Computed values

Crystal & Symmetry & System & Functional & Remark & Surface energy per unit area [J/m^2] \\
\hline
B4O3N2 & Fdd2 & (011) surface & r²SCAN & may be polar & 1.3 \\
Be$_3$Al$_6$GeSi$_2$N$_{12}$ (130) surface & Pc & - & r²SCAN & may be polar & 2.3 \\
alpha-KNO3 & Pnma & (001) surface & r2SCAN+rVV10 & - & 0.2 \\
BaSrAlRuO$_6$ (110) surface & F$\bar{4}$3m & - & r²SCAN & may be polar & 2.5 \\